Simulation summary

Neutral antisite Pd on the Co sublattice (Pd_Co) in tetragonal PdCoCaGe2 [I-4m2] (25-atom supercell) was studied in HISS, where its DOS within ~0.4 eV of E_F equals 0.315 states/eV per atom, its spin polarization near E_F equals 5.33 %, its cell spin magnetic moment equals 7.009 Bohr magnetons and its maximum local spin moment equals 1.880 Bohr magnetons.
The (11-20) surface of Sn2AsTe [R3m] (8.2 Å film) was studied in r²SCAN+rVV10 (remark: doubtful: it includes the strain energy of another functional's geometry), where its surface energy equals 0.51 J/m^2.
The (0001) surface of MgNiO3 [R-3] (4.5 Å film) was studied in r2SCAN meta-GGA, where its CBM depth below vacuum equals 2.83 eV.
Within HSE03, Ba2SrWO6 [C2/m] is found to have a calculated widest gap in the density of states around E_F of 4.089 eV and a calculated energy gap between occupied and unoccupied states of 4.089 eV.
Within r2SCAN meta-GGA, Ca2Ni3As4 [P4mm] is found to have a lattice parameter a of 4.057 angstrom and a length of lattice vector c of 9.615 angstrom.
Within r2SCAN meta-GGA, rhombohedral BiTa3K3CsO12 [R-3m] (remark: doubtful: the cell and its end members may not have kept one structure) is found to have an energy of mixing ΔE_mix (reference states: K4Ta3BiO12 and Cs4Ta3BiO12, both in space group Im-3m) of 6.093 meV atom⁻¹.
K substituting for Ti in γ-CuTi-type TiAg (1 in 16) was studied in DFT (PBEsol), where its substitutional energy equals 4.68 eV.
Within HSE06 hybrid DFT, the (11-20) facet of trigonal LiCsTeCl6 [P312] (t_film = 9.9 Å) is found to have a CBM depth below vacuum of 4.61 eV.